Simulation summary

Within r²SCAN molecular dynamics, the recoil ejection of SiH from the surface of Si(111), with one H on each top Si atom (kick 50° from the outward normal at a random open azimuth to the group SiH as a whole, which has 3 Si-Si bonds to the surface and whose Si lies 1.50 Å below the highest atom, 1.15 nm² cell at 0 K, one trajectory after a recoil of 10.3 eV) is found to have an atomic-sphere magnetic moment of the SiH group at t = 9.97 fs of 0.00 Bohr magnetons, an atomic-sphere magnetic moment of the SiH group at t = 21.55 fs of 0.00 Bohr magnetons, an atomic-sphere magnetic moment of the SiH group at t = 34.84 fs of 0.00 Bohr magnetons, an atomic-sphere magnetic moment of the SiH group at t = 53.13 fs of 0.00 Bohr magnetons, an atomic-sphere magnetic moment of the SiH group at t = 72.89 fs of 0.19 Bohr magnetons and an atomic-sphere magnetic moment of the SiH group at t = 92.88 fs of 0.17 Bohr magnetons.